Calculated properties

bare TiN(100) surface, reaction SiMe2(nBu)(NMe2) → C8H20NSi* + H* (by C-H scission, on the surface's metal atoms; SiMe2(nBu)(NMe2) = butyl(dimethylamino)dimethylsilane), 1.16 nm² surface unit cell by rev-vdW-DF2//r2SCAN+rVV10 (remark: not checked against measurements) → reaction energy before product desorption, relative to the separated reactants -0.84 eV